Calculated properties

Formula & Case & Theory & Remark & Result \\
\hline
a free-standing (10-10) film of 6 cation layers cut from wurtzite (P63mc) ZnO & 2×1 cell, bare, doped with 1 In for Zn and 1 N for O per 34 Å² cell, dopants in the outermost cation layer & LDA on r2SCAN+rVV10 geometries & not checked against measurements & solution energy (taking up bixbyite In2O3 and NH3 and giving off wurtzite ZnO and H2O) 1.465 eV per In; change on doping in the vacuum-level step (face near the dopants minus far face) -0.07 eV \\
a free-standing (101) film of 6 cation layers cut from tetragonal (P42/nmc) ZrO2 & indexed on a 3.6 × 3.6 × 5.2 Å cell, bare, doped with 2 In for Zr and 1 O vacancy per 45 Å² cell, dopants in the middle layers & LDA on r2SCAN+rVV10 geometries & not checked against measurements; the doped film is only metastable; includes a rearrangement of a face & solution energy (taking up bixbyite In2O3 and giving off monoclinic ZrO2) 0.780 eV per In; magnitude of the change on doping in the vacuum-level step 0.29 eV \\